DFT results

At the PBEsol level, diffusion of the Ru vacancy along the Σ7 (321)[-111] symmetric tilt grain boundary in CsCl-type RuAl (remark: not checked against measurements) shows an energy change on moving the defect from bulk RuAl to the boundary (negative if energetically favourable) of -1.05 eV.